We ran LDA on the monoclinic CoFeNi(100) surface in C2/m (17.8 Å thick film) and found that its ⟨dNN⟩ is 2.390 Å, its slab thickness between the outermost nuclei is 15.85 Å and its smallest interatomic separation is 2.355 Å.

We ran GGA-PBE on the (001) surface of theta-Al2O3 in C2/m (16.5 Å film) and found that its ⟨dNN⟩ is 1.792 Å, its slab thickness between the outermost nuclei is 15.48 Å and its smallest interatomic separation is 1.724 Å.

When a (101) surface slab of quicksilver (Hg) (t ≈ 12 Å, outermost Hg atoms replaced with Zn) is calculated with GGA-PBEsol, the ⟨dNN⟩ is 2.911 Å, the separation of the outermost nuclei along the surface normal is 9.075 Å and the nearest-neighbour separation between a substitutional atom and the host film is 2.862 Å.

We ran PBE+D3(BJ) on a 2D form of trigonal MoSSe in P-3m1 (N = 2 layers) and found that its ⟨dNN⟩ is 2.446 Å, its separation of the outermost nuclei along the surface normal is 9.540 Å and its avg. interlayer spacing is 6.354 Å.

When the tetragonal Co2Ga3Ir(110) surface in P4/mmm (6.2 Å thick film) is calculated with GGA-PBEsol, the ⟨dNN⟩ is 2.460 Å, the slab thickness between the outermost nuclei is 4.491 Å and the smallest interatomic separation is 2.375 Å.

We ran GGA-PBE on the (001) surface of NaTl in Fd-3m (9.6 Å film) and found that its ⟨dNN⟩ is 3.329 Å, its slab thickness between the outermost nuclei is 8.183 Å and its smallest interatomic separation is 3.281 Å.

When the (001) face of orthorhombic cobalt monoboride (CoB) in Pnma (7.8 Å thick film) is calculated with GGA-PBE, the ⟨dNN⟩ is 1.911 Å, the slab thickness between the outermost nuclei is 6.612 Å and the smallest interatomic separation is 1.724 Å.

When the trigonal AgAl3CoNi(11-20) surface in P3m1 (6.3 Å thick film) is calculated with GGA-PBE, the ⟨dNN⟩ is 2.508 Å, the slab thickness between the outermost nuclei is 4.769 Å and the smallest interatomic separation is 2.436 Å.

When a 2D form of monoclinic BiS3Sb in C2/m (N = 2 layers) is calculated with PBE+D3(BJ), the ⟨dNN⟩ is 2.557 Å, the separation of the outermost nuclei along the surface normal is 15.35 Å and the avg. interlayer spacing is 8.871 Å.

When the (11-20) surface of FePd in R-3m (6.7 Å film) is calculated with GGA-PBEsol, the ⟨dNN⟩ is 2.543 Å, the slab thickness between the outermost nuclei is 5.350 Å and the smallest interatomic separation is 2.439 Å.

We ran GGA-PBEsol on the (010) surface of CaF2 in Pnma (5.3 Å film) and found that its ⟨dNN⟩ is 2.197 Å, its slab thickness between the outermost nuclei is 4.989 Å and its smallest interatomic separation is 2.142 Å.

We ran GGA-PBEsol on the (001) surface of rock-salt LaS in Fm-3m (11.6 Å film) and found that its ⟨dNN⟩ is 2.834 Å, its slab thickness between the outermost nuclei is 8.896 Å and its smallest interatomic separation is 2.771 Å.

We ran GGA-PBE on the rock-salt lanthanum monoarsenide(001) surface in Fm-3m (9.3 Å thick film) and found that its ⟨dNN⟩ is 3.043 Å, its slab thickness between the outermost nuclei is 6.158 Å and its smallest interatomic separation is 3.007 Å.

When the cubic Ga3Lu(111) surface in Pm-3m (4.8 Å thick film) is calculated with r²SCAN, the ⟨dNN⟩ is 2.671 Å, the slab thickness between the outermost nuclei is 2.584 Å and the smallest interatomic separation is 2.617 Å.

When a (11-20) film of GaSb (about 8 Å thick, with N for the outermost Sb) is calculated with LDA, the ⟨dNN⟩ is 2.127 Å, the separation of the outermost nuclei along the surface normal is 4.390 Å and the nearest-neighbour separation between a substitutional atom and the host film is 1.932 Å.

When a 2D form of 1T-hafnium(IV) selenide (N = 3 layers) is calculated with r²SCAN+D3(BJ), the ⟨dNN⟩ is 2.663 Å, the separation of the outermost nuclei along the surface normal is 15.55 Å and the avg. interlayer spacing is 6.222 Å.

When the tetragonal GeS4Zn2(101) surface in I-42m (14.0 Å thick film) is calculated with LDA, the ⟨dNN⟩ is 2.220 Å, the slab thickness between the outermost nuclei is 12.98 Å and the smallest interatomic separation is 2.158 Å.

We ran GGA-PBE on the hexagonal HfZr(11-20) surface in P-6m2 (8.0 Å thick film) and found that its ⟨dNN⟩ is 3.033 Å, its slab thickness between the outermost nuclei is 6.168 Å and its smallest interatomic separation is 3.010 Å.

We ran GGA-PBEsol on the monoclinic C3NbTa2(100) surface in C2/m (13.3 Å thick film) and found that its ⟨dNN⟩ is 2.161 Å, its slab thickness between the outermost nuclei is 11.20 Å and its smallest interatomic separation is 2.066 Å.

When a (111) surface slab of gold (Au) (t ≈ 12 Å, outermost Au atoms replaced with Ni) is calculated with GGA-PBEsol, the ⟨dNN⟩ is 2.647 Å, the separation of the outermost nuclei along the surface normal is 8.632 Å and the nearest-neighbour separation between a substitutional atom and the host film is 2.588 Å.

When the zinc-blende indium monoantimonide(110) surface in F-43m (7.0 Å thick film) is calculated with GGA-PBE, the ⟨dNN⟩ is 2.869 Å, the slab thickness between the outermost nuclei is 5.235 Å and the smallest interatomic separation is 2.856 Å.

We ran GGA-PBE on the rhombohedral AlGaPSb(11-20) surface in R3m (6.2 Å thick film) and found that its ⟨dNN⟩ is 2.449 Å, its slab thickness between the outermost nuclei is 4.971 Å and its smallest interatomic separation is 2.338 Å.

We ran GGA-PBEsol on a (110) film of CoFe (about 10 Å thick, with Hf for the outermost Fe) and found that its ⟨dNN⟩ is 2.404 Å, its separation of the outermost nuclei along the surface normal is 8.799 Å and its nearest-neighbour separation between a substitutional atom and the host film is 2.489 Å.

We ran GGA-PBE on the orthorhombic Cd3SSeTe(010) surface in Imm2 (6.6 Å thick film) and found that its ⟨dNN⟩ is 2.621 Å, its slab thickness between the outermost nuclei is 5.066 Å and its smallest interatomic separation is 2.528 Å.

We ran GGA-PBEsol on the rhombohedral COTi2(10-10) surface in R-3m (3.5 Å thick film) and found that its ⟨dNN⟩ is 1.976 Å, its slab thickness between the outermost nuclei is 4.189 Å and its smallest interatomic separation is 1.880 Å.

We ran GGA-PBEsol on the (001) face of strontianite (strontium carbonate) (16.8 Å thick film) and found that its ⟨dNN⟩ is 1.540 Å, its slab thickness between the outermost nuclei is 15.43 Å and its smallest interatomic separation is 1.282 Å.

When the (010) surface of FeAs2 in Pnnm (12.0 Å film) is calculated with GGA-PBE (remark: doubtful), the ⟨dNN⟩ is 2.333 Å, the slab thickness between the outermost nuclei is 10.80 Å and the smallest interatomic separation is 2.251 Å.

When the (0001) surface of hcp Al in P63/mmc (7.0 Å film) is calculated with GGA-PBE, the ⟨dNN⟩ is 2.855 Å, the slab thickness between the outermost nuclei is 4.668 Å and the smallest interatomic separation is 2.855 Å.

We ran GGA-PBEsol on the tetragonal NbRu2Ta(110) surface in P4/mmm (6.4 Å thick film) and found that its ⟨dNN⟩ is 2.640 Å, its slab thickness between the outermost nuclei is 4.443 Å and its smallest interatomic separation is 2.591 Å.

When the (100) surface of WMo4 in C2/m (19.4 Å film) is calculated with GGA-PBE, the ⟨dNN⟩ is 2.668 Å, the slab thickness between the outermost nuclei is 17.72 Å and the smallest interatomic separation is 2.548 Å.

We ran GGA-PBE on the orthorhombic CMo3NTi(100) surface in Imm2 (4.3 Å thick film) and found that its ⟨dNN⟩ is 2.102 Å, its slab thickness between the outermost nuclei is 2.690 Å and its smallest interatomic separation is 2.065 Å.

When the (110) face of tetragonal lutetium orthoniobate (LuNbO4) in I41/amd (7.6 Å thick film) is calculated with GGA-PBEsol, the ⟨dNN⟩ is 1.906 Å, the slab thickness between the outermost nuclei is 7.062 Å and the smallest interatomic separation is 1.844 Å.